Calculated properties

## Ba₂YSe₃ (#12)
r2SCAN+rVV10 results
interband ε2 (0.5 eV): 5.4
interband ε2 (0.75 eV): 1.9
interband ε2 (1 eV): 1.1
interband ε2 (1.25 eV): 0.66
interband ε2 (1.5 eV): 0.39
interband ε2 (2 eV): 0.28

## RbTlGa₂Cl₈ (#148)
r2SCAN shifted to the HSE06 gap+SOC results
refractive index at 589 nm (across c): 1.75
refractive index at 589 nm (along c): 1.77

## Ti2MoSi (P4/mmm)
DFT (r2SCAN) results
remark: metallic, and in good metals electrons carry most of the heat
bulk over shear modulus: 1.92
longitudinal sound speed: 7.00 km/s
transverse sound speed: 3.88 km/s
mean sound speed: 4.33 km/s
Debye temperature: 523 K
minimum lattice thermal conductivity: 1.4 W/(m K)

## Y₅Ir₂Au (#140)
DFT (r2SCAN) results
interband ε2 (3 eV): 9.8
interband ε2 (5 eV): 6.3

## LaRh₂SnGe (#129)
DFT (r2SCAN) results
states at Fermi level with spin-orbit coupling: 0.58 per eV per atom

## C₅H₅BrN₂ (#14)
r2SCAN+rVV10 shifted to the HSE06 gap results
refractive index at 589 nm (along b): 1.69
refractive index at 589 nm (at 8° from a): 1.95
refractive index at 589 nm (nearly perpendicular to the ab plane): 2.05

## Sr2Ni2In (Immm)
DFT (r2SCAN) results
plasma frequency: 3.47 eV
rms Fermi velocity: 3.95 ×10⁵ m/s
resistivity times mean free path: 18.0 ×10⁻¹⁶ Ω m²
lowest plasma frequency: 2.01 eV
highest plasma frequency: 4.28 eV
resistivity times mean free path along best axis: 13.5 ×10⁻¹⁶ Ω m²

## SrLa₂Te₄ (#63)
r2SCAN+rVV10 results
hole mass (along c): 0.38 m_e
hole mass (along b): 1.9 m_e
hole mass (along a): 3.5 m_e